DFT (r2SCAN) predicts that AlLaSi (I-4m2) has a nearest neighbours (Si–Si) of 2.37 Å, a nearest neighbours (Al–Si) of 2.49 Å, a nearest neighbours (La–Al) of 3.24 Å and a nearest neighbours (La–Si) of 3.29 Å. r²SCAN+U+rVV10 predicts that Cl4CoCsTl (P2_1/m) has a volume of 29.7 Å³ per atom.